At the binary-encounter-Bethe (BEB) theory on Hartree-Fock orbitals with an ωB97M-V threshold level, gaseous BI (name: boron monoiodide) (remark: not checked against measurements) shows a total ionisation cross section σ<sub>ion</sub> for 10 eV electrons of 0.0971 Å², a total ionisation cross section σ<sub>ion</sub> for 12 eV electrons of 0.748 Å², a total ionisation cross section σ<sub>ion</sub> for 15 eV electrons of 2.17 Å², a total ionisation cross section σ<sub>ion</sub> for 20 eV electrons of 4.08 Å², a total ionisation cross section σ<sub>ion</sub> for 30 eV electrons of 6.16 Å² and a total ionisation cross section σ<sub>ion</sub> for 50 eV electrons of 7.30 Å². At the rev-vdW-DF2 level, gaseous Sn(C10H18P2) (C10H18P2 has SMILES CC(C)(C)C1=PC(C(C)(C)C)=P1) (from the crystal with space group C2/c, 2 formula units per primitive cell) shows a total dipole moment of 0.60 D, a harmonic frequency of the softest vibrational mode of 36 1/cm, a mean bond length ⟨d(Sn–P)⟩ of 2.628 Å and a mean bond length ⟨d(Sn–C)⟩ of 2.433 Å. At the r²SCAN+rVV10 level, Ir adatom (single) on Ir(111), top layer Ir_3Au in composition (remark: this method missed its lab check on metal adatoms; the added element's arrangement is assumed) shows an adatom binding energy relative to the free atom (negative = bound) of -5.649 eV. At the harmonic transition-state theory on r²SCAN+rVV10//rev-vdW-DF2 level, the reaction AlH2(EtCp)* → AlH2* + (EtCp)* on Al-terminated RuAl(100) (remark: the same calculation in rev-vdW-DF2 missed its lab check on barriers) shows a 200 °C forward rate constant, log10(k/s⁻¹) of 3.8, a 300 °C forward rate constant, log10(k/s⁻¹) of 5.3, a 400 °C forward rate constant, log10(k/s⁻¹) of 6.5, a log10 of the reverse rate constant in s⁻¹ at 300 °C, per site at unit coverages of 8.9 and a log10 of the reactive sticking coefficient at 300 °C of 0.0. According to transition-state theory on r²SCAN+rVV10, 1,3-diisopropylimidazol-2-ylidene adsorbed on a-Al<sub>2</sub>O<sub>3</sub> slab with 7.2 surface OH per nm² (in-plane cell area 2.22 nm²) (remark: not checked against measurements; one patch of a glass that a learned potential made; the slab has a lower form) has an Arrhenius activation energy E<sub>a</sub>,des for desorption of the intact molecule, T = 250 °C of 1.94 eV, a log10 of the prefactor of molecular desorption in s⁻¹ at 250 °C of 19.0, a base-10 logarithm of the rate constant for desorption of the intact molecule in s⁻¹ at 150 °C of -4.1, a base-10 logarithm of the rate constant for desorption of the intact molecule in s⁻¹ at 250 °C of 0.3, a base-10 logarithm of the rate constant for desorption of the intact molecule in s⁻¹ at 350 °C of 3.3 and a base-10 logarithm of the rate constant for desorption of the intact molecule in s⁻¹ at 450 °C of 5.4. According to PBEsol on r²SCAN+rVV10 geometries, a proton bound to O at the head-to-tail 90° domain wall on (011) in polar orthorhombic (Pca21) HfO2 (a twin that exchanges b and c, by the operation (a,c,b), charge +1, defect at (0.25, 0.75, 0.25) of the non-polar parent's cell, O site 3-fold in one domain and 4-fold in the other, one defect per 74 Å² of wall, wall moving with oxygen staying in its cation tetrahedron) (remark: not checked against measurements) has an E<sub>b</sub> of the pristine domain wall (same wall area) of 0.079 eV. According to r²SCAN, an As DB (backed by 2 Ga) near the Al<sub>2</sub>O<sub>3</sub>/GaAs(001) interface (As-terminated GaAs) (0.7 Å into the GaAs from interface 1, the upper As-terminated (001) face of GaAs against Al2O3, total charge +1, reaction: As-H + H on an anion → bare As + H2) (remark: one path at one site in one model; the bonds that change differ from those named; not checked against measurements) has an activation barrier in the forward direction of 0.14 eV, a reverse barrier of 2.12 eV and an E<sub>FS</sub> − E<sub>IS</sub> of -1.99 eV. At the RPBE//rev-vdW-DF2 level, AlH(CH<sub>3</sub>O)* on Al-terminated Al<sub>3</sub>Ta(110) (remark: the same calculation in rev-vdW-DF2 missed its lab check) shows a formation energy referenced to solid Al and gas-phase CH<sub>4</sub>, H<sub>2</sub>O and H<sub>2</sub> of 0.10 eV.